Simulation summary

| compound | system | method | remark | result |
|---|---|---|---|---|
| amorphous HfO2 with 6.7×10¹⁴ OH/cm² | reaction O-H* + SiMe2(nBu)(NMe2) → O-SiMe2(nBu)* + HNMe2 (SiMe2(nBu)(NMe2) = butyl(dimethylamino)dimethylsilane), in-plane cell area 1.19 nm², pressure of the gas 10 Pa | transition-state theory on ωB97M-V//r2SCAN+rVV10 | r2SCAN+rVV10 missed its lab check on sticking probabilities; crowded by its periodic images; one patch of a glass that a learned potential made | log10 of the net turnover frequency in s⁻¹ at 150 °C, neglecting competing reactions -3.4; log10 of the net turnover frequency in s⁻¹ at 250 °C, neglecting competing reactions -2.4; log10 of the net turnover frequency in s⁻¹ at 350 °C, neglecting competing reactions -2.7; log10 of the net turnover frequency in s⁻¹ at 450 °C, neglecting competing reactions -2.9 |
| W (110), bare | reaction [C4H7O]* + MoO2Cl2 → Cl* + [C4H7O]MoO2Cl* at a full inhibitor layer of butanal (bound by butanal → C4H7O* + ½ H2; 4.0 per nm²), in-plane cell area 1.48 nm², pressure of the gas 10 Pa | transition-state theory on r2SCAN+rVV10 | not checked against measurements; a higher saddle may lie on the way; the product can fall back, so it assumes a further step that takes 1 s; with estimated vibrations | log10 of the net turnover frequency in s⁻¹ at 250 °C, neglecting competing reactions -0.8; log10 of the net turnover frequency in s⁻¹ at 400 °C, neglecting competing reactions -3.2; log10 of the net turnover frequency in s⁻¹ at 550 °C, neglecting competing reactions -5.2 |
| methyl-functionalized amorphous SiO2 (model of SiOCH) with 2.8 Si-CH3/nm² and 1.4 OH/nm² | reaction Ru(tmm)(CO)3 → Ru(tmm)(CO)2* + CO (Ru(tmm)(CO)3 = tricarbonyl(trimethylenemethane)ruthenium) at a full inhibitor layer of octylphosphonic acid (bound by OctPO3H2 + OH* → PC8H18O3* + H2O; 0.7 per nm²), in-plane cell area 1.45 nm², pressure of the gas 10 Pa | transition-state theory on rev-vdW-DF2//r2SCAN+rVV10 | not checked against measurements; a spectator ligand has slipped on or left its metal; from a constrained structure, not a true saddle; one patch of a glass that a learned potential made; the constraint may raise the top; the slab may have a lower form; the true top may be higher; with estimated vibrations | log10 of the net turnover frequency in s⁻¹ at 150 °C, neglecting competing reactions -24.9; log10 of the net turnover frequency in s⁻¹ at 250 °C, neglecting competing reactions -20.2; log10 of the net turnover frequency in s⁻¹ at 350 °C, neglecting competing reactions -17.1 |
| amorphous TiO2 with 4.1×10¹⁴ OH/cm² | reaction Hf(NMe2)4 → Hf(NMe2)3* + NMe2* (Hf(NMe2)4 = tetrakis(dimethylamido)hafnium), in-plane cell area 1.46 nm², pressure of the gas 10 Pa | transition-state theory on HSE06-D3(BJ)//r2SCAN+rVV10 | r2SCAN+rVV10 missed its lab check on sticking probabilities; one patch of a glass that a learned potential made; the product can fall back, so it assumes a further step that takes 1 s; with estimated vibrations | log10 of the net turnover frequency in s⁻¹ at 150 °C, neglecting competing reactions -6.8; log10 of the net turnover frequency in s⁻¹ at 250 °C, neglecting competing reactions -5.2; log10 of the net turnover frequency in s⁻¹ at 350 °C, neglecting competing reactions -6.0; log10 of the net turnover frequency in s⁻¹ at 450 °C, neglecting competing reactions -7.8 |